Simulation summary

We ran r2SCAN+rVV10 with HSE06 band edges on Nb substituting for Bi in BiSbTe3 (P2/m) (atomically ordered alloy) (remark: a charge may not be stable; a further charge may be stable; this method missed its lab check) and found that its maximum stable charge state, q_max is 2 e and its q_min (lowest stable charge state) is -1 e.

When intergranular oxygen diffusion along the Σ3(111)[1-10] symmetrical tilt boundary in fcc iridium is calculated with RPBE (remark: the same calculation in r2SCAN missed its lab check), the energy difference between substitutional O and the most stable state of O there is 0.00 eV and the excess energy of O on an interstitial site over the most favorable O configuration there is 0.45 eV.

When an O vacancy holding one H in amorphous In-Mg oxide (In:Mg = 5:1) (6 sampled sites that can trap electrons, Fermi level at the conduction band minimum) is calculated with DFT-r2SCAN (remark: a learned potential made the glass; not checked against measurements), the share of sites most stable in charge state +1 is 100 %.

When an O atom (bonded to 1 Ga and 3 Zn; 3.97 Å from the defect) at an O vacancy with one H 2.3 Å away (charge -1; as H on metal; the missing O was bonded to 1 Ga and 3 Zn; the metals nearest to the vacant site are Zn at 1.3 Å, Ga at 1.5 Å, Zn at 2.0 Å, Zn at 2.4 Å and Zn at 3.5 Å) in amorphous Ga-Zn oxide (Ga:Zn = 1:5) is calculated with HSE06 on r2SCAN geometries (remark: such values missed their lab check; a learned potential made the glass; metals trap two of the electrons, and in HSE06 such forms are almost never as stable as charge +1), the NQCC C_Q for ¹⁷O is 4.89 MHz.

When Sn diffusion along the coincidence interface of Cu(111) with Si-terminated 3C-SiC(111) (matched at 13:9 surface cells, rotated by 13.9°, SiC strained by -1.4% and -1.4%) is calculated with DFT-r2SCAN (remark: this method missed its lab check; an idealized interface), the energy difference between substitutional Sn and the most stable state of Sn there is 0.00 eV and the energy of the Sn–vacancy complex on Cu sites above the most stable Sn configuration there is 0.66 eV.

When substitutional Br at the Si site 1.9 Å below the Co/Si-terminated CoSi2(110) surface is calculated with BEEF-vdW on rescaled rev-vdW-DF2 geometries (remark: the same calculation in rev-vdW-DF2 missed its lab check on pure metals; metastable, as the impurity lies over 1 eV lower away from the site), the reaction energy for substituting Br for Si, consuming HBr(g) and yielding ½ H2(g) and Si(s) is 3.60 eV and the energy of segregation from the corresponding site 3.8 Å deep to this site (negative if favorable) is 0.14 eV.

We ran RPBE//r2SCAN+rVV10 on the ligand transfer F* + In(CH3)3 → CH3* + InF(CH3)2, which hands CH3 to a top Mg atom (originally bonded to 5 F) on (110) MgF2 (1.58 nm² surface cell) (remark: r2SCAN+rVV10 missed its lab check on barriers; a higher saddle may lie on the way; no saddle was found; the ligand ends on another atom) and found that its largest cumulative energy rise from any state to a later one on the reaction and desorption pathway is 1.68 eV.

We ran HSE06 on r2SCAN geometries on an O atom (bonded to 1 In and 3 Zn; 3.53 Å from the defect) at an O vacancy (charge +2; the missing O was bonded to 1 In and 2 Zn; nearest metals In at 2.2 Å, Zn at 2.3 Å, Zn at 2.5 Å, In at 3.2 Å and In at 3.7 Å) in amorphous InZnO_x (In/Zn = 5/1) (remark: such values missed their lab check; a learned potential made the glass) and found that its NQCC C_Q for ¹⁷O is -3.34 MHz.

When an O atom (bonded to 2 Ga and 1 Zn at 1.83 to 1.96 Å) in In-Ga-Zn oxide (amorphous, 1:4:1 metal atomic ratio) (no defects, quench #3) is calculated with LAK on r2SCAN geometries (remark: such values missed their lab check; a learned potential made the glass), the NQCC C_Q for ¹⁷O is 5.11 MHz.

When AlH(CH3)2* → Al(CH3)2* + H*, Al/Ni-terminated NiAl(110), 2.4 acac nm⁻² precoverage (1.64 nm² cell, acac: acetylacetonate) is calculated with harmonic transition-state theory on r2SCAN+rVV10//rev-vdW-DF2 (remark: the same calculation in rev-vdW-DF2 missed its lab check on clean surfaces' barriers; the layer rearranges into a lower form than its reference), the log10 of the backward rate constant in site⁻¹ s⁻¹ at 300 °C and unit coverages is 7.4.

We ran DFT-PBEsol on perovskite SrZrO3:Ta,N (1 Ta_Zr + 1 N_O per 8 f.u.) (0 K clamped monodomain response, lowest-energy atomic arrangement found, zero-stress geometry in P1, axes apc ≤ bpc ≤ cpc) (remark: the same calculation in r2SCAN+rVV10 missed its lab check; the cell is polar, so this may be a frozen ferroelectric's response) and found that its lowest principal static dielectric constant is 37.2, its intermediate principal static dielectric constant is 41.1 and its largest principal component of the total (electronic + ionic) static dielectric tensor is 46.3.

When a Ga atom (bonded to 4 O; 3.37 Å from the defect) at interstitial H (charge +1; as a hydroxyl; nearest metals Ga at 2.6 Å, Zn at 2.6 Å, In at 2.7 Å, In at 2.7 Å and In at 2.7 Å) in In-Ga-Zn oxide (amorphous, 2:3:1 metal atomic ratio) is calculated with HSE06 on r2SCAN geometries (remark: such values missed their lab check; a learned potential made the glass; the structure isn't a minimum in HSE06; includes a lasting rearrangement of the glass), the ⁷¹Ga quadrupole coupling constant (C_Q) is -8.5 MHz.

We ran DFT-r2SCAN on Li on Ga's site next to Ti on Ga's site in β-Ga2O3 (C2/m) (in its lowest form at each charge) (remark: not checked against measurements) and found that its relaxation volume of the defect with charge -1, electron chemical potential at the VBM is 3.8 Å³, its relaxation volume in charge state -1 with the Fermi level at the conduction band minimum is -3.5 Å³, its formation energy shift per percent of tensile biaxial (001) strain, q = -1, at EF = EV is -56 meV/% and its slope of defect formation energy vs. tensile strain, uniaxial stress along [100], charge -1, Fermi level at the valence band edge is -18 meV/%.

When Hf substituting for Ti in anatase (titanium dioxide) is calculated with DD-RSH-CAM (remark: a further charge may be stable), the only stable charge state q is 0.00 e.

We ran DFT-r2SCAN on an O vacancy complexed with NH near the o-HfO2(100)/a-SiO2 heterointerface (0.7 Å beyond interface 1, inside orthorhombic HfO2) (remark: one site in one model; the passivant doesn't stay bonded at the defect; its depth differs with its charge; the same calculation in HSE06 missed its lab check) and found that its trap level Et(+4/+2) referenced to EV of orthorhombic HfO2 is 1.29 eV and its trap level Et(+2/0) referenced to EV of orthorhombic HfO2 is 1.53 eV.

When a C atom (in C4H12NSi; bonded to 3 H and N; one of 2 alike) of reacted SiMe2(NMe2)2 (split into C4H12NSi (on Al and O) and C2H6N (on Al)) on Al2O3(0001) (α phase, clean surface) (adsorbed at a surface density of 0.73 × 10¹⁴ per cm²) is calculated with PBEsol ΔSCF on r2SCAN+rVV10 geometries (remark: not checked against measurements; other products may be lower), the change in C 1s binding energy from that of C bonded to one N and 3 H in bis(dimethylamino)dimethylsilane vapour is -0.14 eV.

When interstitial H at the threading edge (a-type) dislocation in gallium nitride (P63mc) (Burgers vector 1/3⟨11-20⟩, line along [0001], glide plane (1-100), core structure: 8 ring, one defect per 10.4 Å of line) is calculated with HSE06 on r2SCAN geometries (remark: the same calculation in r2SCAN missed its lab check in Si; the clean core has a lower form, which was corrected for; the core shifts or is rebuilt, so it depends on the defects' spacing), the Eb to the dislocation (q = +1, Eb > 0 attractive) is 2.60 eV and the Eb to the dislocation (q = -1, Eb > 0 attractive) is 4.02 eV.

We ran ωB97M-V/SMD//B3LYP-D4 on HF2⁻-induced splitting of Zr(OH)3-OZr(OH)3 (ZrO2 model cluster) at its Zr–O bond under aqueous conditions (3 additional explicit water molecules, 1 M etchant, pathway in which the metal first binds the incoming group) (remark: this method missed its lab check; the metal has fewer neighbors than in many solids, so may react far more easily than its film; the metal may hold too few waters; ωB97M-V's barriers on metals are below measured ones; forms with a further bridge, which can be much lower, were left out) and found that its log10 of the Eyring rate constant per bond (s⁻¹) at 25 °C and 1 M etchant is 4.2.

We ran rev-vdW-DF2 on the band of the bend of OH bonded to Si (mixed with the Si-O stretch of OH bonded to Si; motion of the slab's own bonds; one mode per cell) at the reacting site after the step O-HfCl3* + H → O-HfCl2* + HCl (earlier: HfCl4 binds at O-H and loses Cl as HCl) on (101)-oriented alpha-cristobalite SiO2 with 4.9 Q3 Si-OH surface sites per nm² (cell area 1.6 nm²) (remark: not checked against measurements; the product may have lower forms) and found that its IR intensity per cell with the field normal to the surface is 2.4 km/mol.

When an ordered alloy with Mn on 1 of 8 Ga sites in gallium arsenide (F-43m) (neutral Ga7MnAs8 supercell, space group F-43m, (111)[11-2] shear, all other stress components relaxed) is calculated with RPBE, the Cauchy shear stress τ under 21% shear deformation is 3.82 GPa, the Cauchy shear stress τ under 24.5% shear deformation is 4.18 GPa, the Cauchy shear stress τ under 28% shear deformation is 4.42 GPa, the Cauchy shear stress τ under 31.5% shear deformation is 4.56 GPa, the Cauchy shear stress τ under 35% shear deformation is 4.54 GPa and the Cauchy shear stress τ under 38.5% shear deformation is 3.89 GPa.

When the etch step CH2F2(g) → CH2F (on 1 N) + F (on 1 Si), with the surface's N-Si parted (CH2F2 breaking its C-F bond) on bare β-Si3N4(10-10) (1.32 nm² cell) is calculated with r2SCAN+rVV10, the zero-point correction to the activation barrier (from the start of the path) is -0.03 eV, the vibrational zero-point correction to the saddle-point energy relative to the infinitely separated reactants is 0.00 eV and the ΔZPE of reaction, from isolated reactants to product is 0.06 eV.

We ran HSE06 on r2SCAN geometries on BAs (F-43m) with a substitutional zinc concentration of 1.1×10²¹ cm⁻³ (3.12% of the boron sublattice) (periodic dopants in the neutral charge state, lattice vectors of the r2SCAN-relaxed undoped host, spin-orbit effects omitted) (remark: not checked against measurements) and found that its Fermi energy below the valence band edge for jellium doping of the pure host to the same hole density is 0.392 eV.

When one adsorbed Ta atom on the bare (100) surface of ZrN (before reaction with the surface) is calculated with RPBE (remark: the same calculation in r2SCAN+rVV10 missed its lab check), the E_bind vs. free atom (> 0 if bound) is 3.98 eV.

When tetragonal (P42/nmc) HfO2 with La on 12.5% of the cation sites and compensating vacancies on 3.12% of the O sites (clamped to the polar phase's (001) plane at +2% biaxial strain, in its own lowest orientation, one quasi-random Hf28La4O62 cell) is calculated with DFT-PBEsol (remark: the same calculation in r2SCAN+rVV10 missed its lab check; the polar phase is strongly distorted; the tetragonal cell is distorted, and is tetragonal only on average), the ΔE vs. polar Pca21 film is -12.2 meV per formula unit.